Crystal & Symmetry & Functional & Result \\
\hline
KTeI$_3$ & P1, No. 1 & r2SCAN+rVV10 & Te–I nearest-neighbor distance 2.85 Å; K–I nearest-neighbor distance 3.48 Å \\
TiNiRhGe & I-4m2, No. 119 & DFT-r2SCAN & Ni–Ge nearest-neighbor distance 2.63 Å; Ti–Ni nearest-neighbor distance 2.63 Å; Ti–Rh nearest-neighbor distance 2.63 Å \\
SnNb$_2$F$_{11}$ & Ibam, No. 72 & DFT-r2SCAN & Nb–F nearest-neighbor distance 1.94 Å; Sn–F nearest-neighbor distance 2.46 Å \\
Mg15In4Ga & P4/mmm & DFT-r2SCAN & Mg–Ga nearest-neighbor distance 3.04 Å; shortest Mg–Mg bond length 3.04 Å; Mg–In nearest-neighbor distance 3.14 Å \\
Hf$_3$Ni$_4$Sb$_4$ & I-42m, No. 121 & DFT-r2SCAN & Hf–Ni nearest-neighbor distance 2.56 Å; Ni–Sb nearest-neighbor distance 2.57 Å \\
La$_2$PoO$_2$ & I4/mmm, No. 139 & DFT-r2SCAN & La–O nearest-neighbor distance 2.39 Å; La–Po nearest-neighbor distance 3.65 Å \\
Y$_5$Al & C2/m, No. 12 & DFT-r2SCAN & Y–Al nearest-neighbor distance 3.08 Å; shortest Y–Y bond length 3.38 Å \\
RbPb(CO$_3$)$_2$ & C2/c, No. 15 & DFT-r2SCAN & C–O nearest-neighbor distance 1.27 Å; Pb–O nearest-neighbor distance 2.36 Å; Rb–O nearest-neighbor distance 2.89 Å \\
TiNbVMo & F-43m, No. 216 & DFT-r2SCAN & Nb–V nearest-neighbor distance 2.76 Å; Ti–Mo nearest-neighbor distance 2.76 Å; Ti–V nearest-neighbor distance 2.76 Å \\
FrBrF$_4$ & Immm, No. 71 & DFT-r2SCAN & Br–F nearest-neighbor distance 1.91 Å; Fr–F nearest-neighbor distance 3.07 Å \\
Cu$_2$NpBr$_6$ & P2$_1$/c, No. 14 & r2SCAN+U+rVV10 & Cu–Br nearest-neighbor distance 2.35 Å; Np–Br nearest-neighbor distance 2.77 Å \\
ScMg2Zn3 & P4/mmm & DFT-r2SCAN & Mg–Zn nearest-neighbor distance 2.82 Å; Sc–Zn nearest-neighbor distance 2.88 Å \\
K$_3$PbIn$_3$I$_8$ & R-3m, No. 166 & r2SCAN+rVV10 & Pb–I nearest-neighbor distance 3.26 Å; In–I nearest-neighbor distance 3.47 Å; K–I nearest-neighbor distance 3.47 Å \\
Mg2IrH5 & I4mm & DFT-r2SCAN & Ir–H nearest-neighbor distance 1.65 Å; Mg–H nearest-neighbor distance 2.28 Å \\
ScZr$_5$In$_3$ & P6$_3$/mcm, No. 193 & DFT-r2SCAN & Zr–In nearest-neighbor distance 2.91 Å; shortest Sc–Sc bond length 3.04 Å; shortest Zr–Zr bond length 3.04 Å \\
C3H6Cl4N3O2P3 & Cmc21 & r2SCAN+rVV10 & C–H nearest-neighbor distance 1.09 Å; C–O nearest-neighbor distance 1.47 Å; P–N nearest-neighbor distance 1.57 Å; P–O nearest-neighbor distance 1.58 Å; P–Cl nearest-neighbor distance 2.01 Å \\
Tl2MnNp2S6 & C2/m & r2SCAN+rVV10 & Mn–S nearest-neighbor distance 2.60 Å; Np–S nearest-neighbor distance 2.69 Å; Tl–S nearest-neighbor distance 3.19 Å \\
Zr2RhGa & P21/m & DFT-r2SCAN & Rh–Ga nearest-neighbor distance 2.70 Å; Zr–Rh nearest-neighbor distance 2.73 Å \\
TiIr2 & C2/m & DFT-r2SCAN & Ti–Ir nearest-neighbor distance 2.66 Å \\
V$_3$PtN & Pm-3m, No. 221 & DFT-r2SCAN & V–N nearest-neighbor distance 1.97 Å; V–Pt nearest-neighbor distance 2.79 Å \\
TaCrP & P4/nmm, No. 129 & DFT-r2SCAN & Cr–P nearest-neighbor distance 2.40 Å; Ta–P nearest-neighbor distance 2.58 Å \\
ordered TiFeIrIn$_{0.5}$Ga$_{0.5}$ & P-4m2, No. 115 & DFT-r2SCAN & Ir–Ga nearest-neighbor distance 2.61 Å; Ti–Ir nearest-neighbor distance 2.61 Å; Ti–Fe nearest-neighbor distance 2.63 Å; Fe–In nearest-neighbor distance 2.71 Å \\
Pd7InBi2 & I4/mmm & DFT-r2SCAN & Pd–Bi nearest-neighbor distance 2.77 Å; Pd–In nearest-neighbor distance 2.82 Å; shortest Pd–Pd bond length 2.82 Å \\
MgIrSn3 & C2/m & DFT-r2SCAN & Ir–Sn nearest-neighbor distance 2.65 Å; Mg–Ir nearest-neighbor distance 2.66 Å \\
Sr$_4$RhCu$_3$ & Pmm2, No. 25 & DFT-r2SCAN & shortest Cu–Cu bond length 2.45 Å; Rh–Cu nearest-neighbor distance 2.49 Å; Sr–Rh nearest-neighbor distance 3.06 Å; Sr–Cu nearest-neighbor distance 3.11 Å \\
Pt$_6$Bi$_2$P & C2/m, No. 12 & DFT-r2SCAN & Pt–P nearest-neighbor distance 2.38 Å; Pt–Bi nearest-neighbor distance 2.94 Å \\
Ca$_2$AlSi & Amm2, No. 38 & DFT-r2SCAN & Al–Si nearest-neighbor distance 2.54 Å; Ca–Si nearest-neighbor distance 3.16 Å; Ca–Al nearest-neighbor distance 3.19 Å \\
SrLa$_2$Mg & P4mm, No. 99 & DFT-r2SCAN & La–Mg nearest-neighbor distance 3.46 Å; Sr–Mg nearest-neighbor distance 3.63 Å; shortest La–La bond length 3.66 Å \\
Sc$_4$SbN$_3$ & P6$_3$/mmc, No. 194 & DFT-r2SCAN & Sc–N nearest-neighbor distance 2.18 Å; Sc–Sb nearest-neighbor distance 3.01 Å \\
Pd$_2$TiIn & P4/mmm, No. 123 & DFT-r2SCAN & Pd–Ti nearest-neighbor distance 2.69 Å; Pd–In nearest-neighbor distance 2.90 Å \\
LiAgCeCl$_6$ & P-31c, No. 163 & r2SCAN+rVV10 & Li–Cl nearest-neighbor distance 2.56 Å; Ce–Cl nearest-neighbor distance 2.63 Å; Ag–Cl nearest-neighbor distance 2.71 Å \\
KCeVWO$_6$ & Cm, No. 8 & r2SCAN+U & W–O nearest-neighbor distance 1.90 Å; V–O nearest-neighbor distance 2.04 Å; Ce–O nearest-neighbor distance 2.43 Å; K–O nearest-neighbor distance 2.56 Å \\